- bare (010) face of beta-phase Ga2O3, reaction GaCl3(CO)* + CO(g) → GaCl3(CO)2* at a top Ga atom (originally bonded to 3 O), 1.37 nm² cell: r²SCAN+rVV10 (remark: not checked against measurements; a state may be metastable; the surface is metastable, as it has a lower form) reaction energy of the ligand's uptake 0.09 eV
- gaseous TaOF2, name: difluorooxotantalum: binary-encounter-Bethe (BEB) theory on G0W0 levels//ωB97X-D3(BJ) (remark: not checked against measurements) peak total electron-impact ionization cross section 8.18 Å², electron energy at the peak of the ionization cross section 98 eV
- initially bare Au(100), after adsorbing 23.8 H per nm², removal of one surface atom as AuH(g), 1.34 nm² cell: r²SCAN+rVV10 (remark: not checked against measurements; a rebuilt layer, which a real surface needn't reach; an upper bound) removal energy (at the easiest site found, with any ligands taken from the surface) 2.60 eV
- the gas-phase ligand exchange SnH(CH3)3 + BH3 → SnH2(CH3)2 + BH2CH3: ωB97M-V//ωB97X-D3(BJ) (remark: not checked against measurements) activation enthalpy at 298 K (from separated reactants, singlet path) 22.1 kJ/mol
- the reaction H2* + Cl* → HCl* + H* on Si-terminated NiSi2(111) precovered with 9.5 Cl per nm², 1.15 nm² cell: rev-vdW-DF2 (remark: this method missed its lab check on clean surfaces' barriers; the surface itself rearranges; the barrier may be too high, as the path starts above the reactants' lowest state; the layer rearranges into a higher form than its reference, and a lower one may exist; DFT didn't follow the whole path) activation barrier from the separately adsorbed reactants 1.90 eV, reverse activation barrier from the separately adsorbed products 1.89 eV
- cubic gallium antimonide, selenium substitutional on antimony, with the pure elements as reservoirs: rev-vdW-DF2 with HSE06 band edges (remark: an unsure finite-size correction; not checked against measurements) formation energy with Fermi level in mid gap -0.22 eV, most stable charge with Fermi level in mid gap 1 e
- monoclinic hafnium oxide in P21/c, #14, strontium substitutional on hafnium next to a nitrogen substitutional on oxygen, charge +3, on the O site with 3 Hf at 2.04 to 2.14 Å, atom: Sr with 8 O at 2.18 to 3.05 Å and 1 N at 2.71 Å, part of the defect: HSE06 ΔSCF on r²SCAN geometries (remark: such values missed their lab check, which had only other elements) core-level Sr 3d binding-energy shift (relative to Sr on Hf's site at charge -2) 3.28 eV
- 2H-MoS2 (P63/mmc) substitutionally doped with rhenium to 5.8×10²⁰ cm⁻³ (3.12% of the molybdenum sites), bulk layered crystal, periodic array of neutral dopants, at the undoped r2SCAN+rVV10 lattice, no spin-orbit coupling: TASK on r²SCAN+rVV10 geometries (remark: the same calculation in HSE06 missed its lab check; the band edge that is followed isn't the host's outermost in this method) computed change in the band gap (undoped host with as many electrons in jellium) -0.006 eV
- reaction ZrCpCl* → ZrCl* + (Cp)* on Al-terminated D023-ZrAl3(110): RPBE//rev-vdW-DF2 (remark: this method puts whole depositions too far uphill) reaction energy (each species adsorbed separately) 0.94 eV
- rhodium aluminide in Pm-3m, #221, germanium diffusion via vacancies, on Rh's site, paired with a vacancy of Rh: PBEsol on r²SCAN geometries (remark: not checked against measurements; an upper bound; activation energies built on it missed their lab check) migration barrier (in all three dimensions) 3.37 eV, top of the highest hop in which the guest moves (above the lowest guest-vacancy pair) 1.00 eV
- antipolar orthorhombic (Pbca) ZrO2 with La on 6.25% of the cation sites and compensating vacancies on 1.56% of the O sites, clamped to the polar phase's (111) plane at -3% biaxial strain, in its own lowest orientation, one quasi-random Zr30La2O63 cell: r²SCAN+rVV10 mean Bader charge of La 2.12 e, mean Bader charge of Zr 2.68 e, mean Bader charge of O -1.34 e
- pristine Co(0001), C atom (in C2H6Al; bonded to 3 H and Al; one of 2 alike) of the adsorbed product of the step AlMe3 → AlMe2* + Me*, coverage 1.19 per nm²: PBEsol ΔSCF on r²SCAN+rVV10 geometries (remark: its lab check passed, but had no case like this; the product may have lower forms) core-level C 1s binding energy (from the Fermi level, calibrated to one measured line) 283.09 eV
- cubic Y2O3 in Ia-3, Ti on Y's site, on the Y site with 6 O neighbours at a mean 2.28 Å, net spin 1 μB at charge 0 and 2 μB at charge -1: hybrid DFT (HSE06) (remark: the host also self-traps holes; such values missed their lab check) emission width at 0 K (hole capture at charge -1) 0.63 eV
- the aqueous conversion of [Ca(C6H5O2)(H2O)5]⁺ (pentagonal bipyramidal, singlet, ligand bound by 1 phenolic O and 1 phenolic OH, protonated at coordinated phenolic O) to [Ca(C6H5O2)(H2O)4]⁺ (octahedral, singlet, ligand bound by 1 phenolic O and 1 phenolic OH, protonated at coordinated phenolic O), balanced by liquid water; ligand, in any protonation state: catecholate: ωB97M-V/SMD//B3LYP-D4 with no outer waters (remark: not checked against measurements) standard Gibbs energy change at 25 °C 7.2 kJ/mol
- trinickel aluminide in Pm-3m, #221, L12 structure, in tension along [100], other stresses relaxed: DFT-PBEsol true tensile stress (at 1% tensile strain) 1.54 GPa, true tensile stress (at 2.5% tensile strain) 3.81 GPa, true tensile stress (at 5% tensile strain) 7.93 GPa, true tensile stress (at 7.5% tensile strain) 12.1 GPa, true tensile stress (at 10% tensile strain) 16.4 GPa
- Re interstitial in a-Ni50Zr50, relaxed from the largest voids, mean over sites: PBEsol on r²SCAN geometries (remark: the same calculation in r2SCAN missed its lab check; a learned potential made the glass; some hops end in hardly any well; other atoms move most in some hops; single hops understate the barrier to diffusion) barrier of the easiest single hop 1.03 eV
- bare monoclinic ZrO2(001), etch step *OH + *OH → *O + H2O(g) (H2O forming from OH and a neighbouring OH; once the site has reacted with 2 HCl), 1.07 nm² cell: HSE06-D3(BJ)//r²SCAN+rVV10 (remark: the surface is metastable, as it has a lower form) computed gap of the thin slab with its surface states (at the transition state) 4.69 eV, computed gap of the thin slab with its surface states (after the step, with any gaseous product gone) 5.07 eV, highest occupied level of the slab (after the step, with any gaseous product gone, relative to vacuum) -8.74 eV, lowest unoccupied level of the slab (after the step, with any gaseous product gone, relative to vacuum) -3.67 eV
- wurtzite GaN in P63mc, Ru on Ga's site, charge +2, spin 1/2, about Cs symmetry, nucleus: Ga with 4 N at 1.92 to 2.07 Å, 3.19 Å from the atom with the most spin: r²SCAN on HSE06 geometries quadrupole coupling eQVzz/h of ⁶⁹Ga 37.5 MHz, net spin on the atom (in its Voronoi cell) 0.014 electrons
- TiI4 adsorbed on the CH3-precovered Al-terminated Al3Ti(110) surface (7.1 CH3/nm²), 1.4 nm² cell: optB88-vdW//rev-vdW-DF2 (remark: the same calculation in rev-vdW-DF2 missed its lab check on clean surfaces; the layer has a lower arrangement that the search missed; the search may have missed a lower arrangement of the layer; the layer is metastable) adsorption energy (negative if bound) -0.62 eV
- a-InGaO (In:Ga = 3:1), In atom (bonded to 5 O; 2.07 Å from the defect) at an O vacancy (charge +2; the missing O was bonded to 4 In; nearest metals In at 2.1 Å, In at 2.2 Å, In at 2.4 Å, In at 2.6 Å and In at 3.5 Å): DFT (r2SCAN) (remark: such values missed their lab check, which had only other elements; a learned potential made the glass; the structure isn't a minimum in HSE06; the sign means little, as η is near 1) quadrupole coupling C_Q of ¹¹⁵In 316 MHz, field-gradient asymmetry η 0.94
- CHCHCHC* → CCHCHC* + H* on Pt(111): r²SCAN+rVV10//rev-vdW-DF2 (remark: not checked against measurements) reaction energy (each species adsorbed separately) -0.39 eV
- lanthanum and tungsten co-doped ZrO2, monoclinic P21/c polymorph, 12.5% and 6.25% of cation sites respectively, stress-free, one quasi-random Zr26La4W2O64 cell: DFT (r2SCAN) (remark: the monoclinic phase is strongly distorted) mean static permittivity (at fixed strain) 29.0, lowest principal static permittivity (at fixed strain) 19.8, middle principal static permittivity (at fixed strain) 31.2, highest principal static permittivity (at fixed strain) 36.0
- ZrSiO4 in I41/amd, Ce on Si's site: DD-RSH-CAM (remark: a charge may not be stable; not checked against measurements) emission width at 300 K (hole capture at charge -1) 0.83 eV
- anatase titanium dioxide in I41/amd, #141, nitrogen substitutional on oxygen next to a magnesium substitutional on titanium, charge 0, spin 1/2, about Cs symmetry, nucleus: O with 3 Ti at 1.91 to 1.99 Å, 2.69 Å from the atom with the most spin, mean of 2 alike: hybrid DFT (HSE06) net p spin on the atom (in its PAW sphere) 0.013 electrons